Calculated properties

DFT-r2SCAN gives decohesion between adjacent (100) planes in Cd1 Te1 in F$\bar{4}$3m (cleaved between atomic layers 1.64 Å apart, one surface Te-terminated and the other Cd-terminated) (remark: not checked against measurements; may depend on the slab's thickness) an unrelaxed work of separation (both surfaces combined) of 2.28 J/m2 and an unrelaxed cleavage energy per broken bond of 1.52 eV. PBEsol on rescaled r²SCAN geometries predicts that decohesion between adjacent (101) planes in O2 Ti1 in I4$_{1}$/amd (anatase, split between layers spaced 1.18 Å apart, with O as the outermost layer on each side) (remark: not checked against measurements) has an unrelaxed work of separation (both surfaces combined) of 2.59 J/m2 and an ideal cleavage strength (rigid separation, estimated at the opening where the r2SCAN stress peaks) of 24.0 GPa. DFT-r2SCAN gives decohesion between adjacent (111) planes in In1 Sb1 in F$\bar{4}$3m (cleaved between atomic layers 2.84 Å apart, one surface In-terminated and the other Sb-terminated) (remark: not checked against measurements; may depend on the slab's thickness) an unrelaxed work of separation (both surfaces combined) of 1.626 J/m2 and an unrelaxed cleavage energy per broken bond of 1.89 eV. RPBE on rescaled r²SCAN geometries predicts that decohesion between adjacent (100) planes in Hf1 Si2 in Cmcm (C49 structure, axes c < a < b, cut through an atomic plane whose atoms are split between the two faces, 1 Hf + 1 Si per cell outermost on one face and 1 Hf + 3 Si per cell on the other) (remark: not checked against measurements; may be of another magnetic state; this cut was chosen for its relaxed work, and a flat one may break fewer bonds) has an unrelaxed work of separation (both surfaces combined) of 3.78 J/m2 and an ideal cleavage strength (rigid separation, estimated at the opening where the r2SCAN stress peaks) of 23.8 GPa. r²SCAN+rVV10 on r²SCAN geometries predicts that decohesion between adjacent (11$\bar{2}$0) planes in Li1 O3 Ta1 in R3c (LiNbO$_{3}$ prototype, corrugated fracture plane with 0.72 Å of interlocking, O termination on both faces) (remark: not checked against measurements) has an unrelaxed work of separation (both surfaces combined) of 5.51 J/m2 and an ideal cleavage strength (rigid separation, estimated at the opening where the r2SCAN stress peaks) of 35.5 GPa.